{"compound": "Mn3Fe2Pd", "space_group": "P3m1", "system": "on the lattice of Mn3Fe2Ni", "method": "r2SCAN", "remark": "doubtful: a control may not isolate what it is meant to, or may not be quite as described", "average distance from each atom to its closest neighbor [angstrom]": 2.581, "average distance from the Pd site to its 12 nearest neighbors [angstrom]": 2.638}
{"compound": "trigonal VWSiC3", "space_group": "P3m1, No. 156", "method": "r2SCAN", "formation energy from the elements [eV per atom]": 0.1}
{"compound": "Cs2WOBr5", "space_group": "I4mm", "method": "r2SCAN", "remark": "doubtful: a missing or small moment may come from starting with too little spin, or none", "density of states within about 0.2 eV of the Fermi energy [states/eV per atom]": 0.465}
{"compound": "cubic ZrMnRhGe", "space_group": "F-43m, No. 216", "method": "PET-OMat-S+D3(BJ) (machine-learned potential)", "arithmetic mean of the Voigt and Reuss shear moduli [GPa]": 87.28, "Young's modulus (Voigt–Reuss–Hill average) [GPa]": 227.8, "C11 [GPa]": 342.6, "C12 [GPa]": 120.4, "C44 [GPa]": 74.21, "VRH Poisson's ratio": 0.305}
{"compound": "trigonal Fe3Co5Pd2", "space_group": "P3m1, No. 156", "method": "r2SCAN", "density of states within about 0.2 eV of the Fermi energy [states/eV per atom]": 0.870, "spin polarization near E_F [%]": -69.61, "largest on-site spin moment [μ_B]": 2.956}
{"compound": "rhombohedral Ga5N2As3", "space_group": "R3m, No. 160", "method": "AM05", "remark": "doubtful: it includes the strain energy of another functional's geometry", "formation energy from the elements [eV per atom]": -0.1}
{"compound": "cubic Rb2MnFeC6N6", "space_group": "Fm-3m, No. 225", "system": "using the Cs2MnFeC6N6 cell parameters", "method": "PBEsol", "C44 [GPa]": 4.81, "largest on-site spin moment [μ_B]": 0.806, "VRH Poisson's ratio": 0.356}
{"compound": "MgCdHg4S6", "space_group": "Cm", "system": "+1.6% uniaxial strain along [100]", "method": "PBEsol", "theoretical VBM–CBM gap [eV]": 0.3}
{"compound": "monoclinic AgCu8", "space_group": "C2/m, No. 12", "method": "OFR2", "remark": "doubtful: it includes the strain energy of another functional's geometry", "formation energy from the elements [eV per atom]": 0.0}
{"compound": "tetragonal Cu2HgSiS4", "space_group": "I-42m, No. 121", "system": "at 2 GPa", "method": "r²SCANh", "theoretical direct gap E_g,dir [eV]": 1.490}
{"compound": "trigonal BaMnOsO6", "space_group": "P312, No. 149", "system": "under biaxial strain of -4.5% in the (0001) plane", "method": "SCAN", "net magnetic moment μ [μ_B/atom]": 0.6}
{"compound": "tetragonal KBe4As3", "space_group": "P4/mmm, No. 123", "method": "PBEsol+SOC", "theoretical VBM–CBM gap [eV]": 0.2}
{"compound": "Si3Ge5O16", "space_group": "P1", "system": "at 6 GPa", "method": "r2SCAN", "atomic volume [A^3/atom]": 12}
{"compound": "orthorhombic LiAg4", "space_group": "Immm, No. 71", "method": "PBEsol", "density of states within about 0.2 eV of the Fermi energy [states/eV per atom]": 0.259, "arithmetic mean of the Voigt and Reuss shear moduli [GPa]": 26.43, "Young's modulus (Voigt–Reuss–Hill average) [GPa]": 72.24, "VRH Poisson's ratio": 0.367, "longitudinal sound speed in the polycrystalline material [km s⁻¹]": 3.740, "transverse wave speed c_T in a polycrystalline solid [km s⁻¹]": 1.716}
{"compound": "rhombohedral K3AlF6", "space_group": "R-3, No. 148", "method": "WC", "remark": "doubtful: it includes the strain energy of another functional's geometry", "energy difference ΔE with respect to the Fm-3m phase [meV per atom]": -15.10}
{"compound": "tetragonal CaLaSe2", "space_group": "P4/mmm, No. 123", "method": "PBEsol+SOC", "formation energy from the elements [eV per atom]": -2.0}
{"compound": "monoclinic ScB3N4", "space_group": "Cm, No. 8", "method": "revPBE0", "theoretical direct gap E_g,dir [eV]": 3.201}
{"compound": "rhombohedral RbNdS2", "space_group": "R-3m, No. 166", "system": "+1.5% [0001]/[11-20] shear strain", "method": "PBEsol", "largest on-site spin moment [μ_B]": 2.889, "energy relative to the unstrained structure [meV per atom]": 0.523, "shear stress [GPa]": 0.368}
{"compound": "orthorhombic SiS2", "method": "HSE06+D3", "theoretical VBM–CBM gap [eV]": 4.1}
{"compound": "orthorhombic Y4Sb3Se", "space_group": "Pmm2, No. 25", "method": "r2SCAN", "density of states within about 0.2 eV of the Fermi energy [states/eV per atom]": 0.337}
{"compound": "rhombohedral Lu2SbBi", "space_group": "R-3m, No. 166", "method": "r2SCAN", "formation energy from the elements [eV per atom]": -1.1}
{"compound": "NpSbS", "space_group": "P4/nmm", "method": "HSE06", "density of states within about 0.2 eV of the Fermi energy [states/eV per atom]": 0.093, "spin polarization near E_F [%]": 62.18, "largest on-site spin moment [μ_B]": 3.702}
{"compound": "orthorhombic GaIn3AlN5", "space_group": "Imm2, No. 44", "method": "HSE06", "volumetric mass density [g/cm³]": 6.301, "average distance from each atom to its closest neighbor [angstrom]": 2.043, "lattice constant a [angstrom]": 3.359, "cell parameter along the b axis [angstrom]": 3.360, "unit-cell parameter c [angstrom]": 23.87, "average distance from the Ga site to its 4 nearest neighbors [angstrom]": 1.983}
{"compound": "cubic TaNi", "space_group": "Pm-3m, No. 221", "system": "using the TaCu cell parameters", "method": "r2SCAN", "theoretical VBM–CBM gap [eV]": 0.0}
{"compound": "monoclinic Sr4CuAg3Zn2", "space_group": "Cm, No. 8", "system": "under biaxial strain of +2% in the (001) plane", "method": "SG4", "density of states within about 0.2 eV of the Fermi energy [states/eV per atom]": 0.519}
{"compound": "corundum-type In2O3", "space_group": "R-3c", "system": "+6.75% shear strain between [1-100] and [11-20]", "method": "PET-MAD-S 1.6 (machine-learned potential)", "energy relative to the unstrained structure [meV per atom]": 12.71, "shear stress [GPa]": 4.747}
{"compound": "hexagonal V2PtPdGa2", "space_group": "P-6m2, No. 187", "method": "SevenNet-l3i5 (machine-learned potential)", "remark": "not the ground state", "formation energy from the elements [eV per atom]": -0.4}
{"compound": "tetragonal PbS", "space_group": "I4/mmm, No. 139", "method": "LDA", "formation energy from the elements [eV per atom]": -0.7, "expt.": "PbS (Fm-3m): formation enthalpy = -100.4 kJ/mol (298 K)"}
{"compound": "monoclinic CaPb3Ge2O8", "space_group": "C2, No. 5", "method": "PBEsol", "remark": "doubtful", "harmonic mean of the directional hole effective masses [m0]": 1.238}
{"compound": "cubic MnSi2", "space_group": "Fm-3m, No. 225", "method": "SCAN", "formation energy from the elements [eV per atom]": 0.0}
{"compound": "rhombohedral FePdF6", "space_group": "R-3, No. 148", "method": "SevenNet-l3i5 (machine-learned potential)", "remark": "without LO-TO splitting", "ω_max(Γ) [1/cm]": 492}
{"compound": "RaN2", "space_group": "C2/c", "system": "-0.75% biaxial strain in the (010) plane", "method": "PET-MAD-S 1.6 (machine-learned potential)", "atomic volume [A^3/atom]": 20}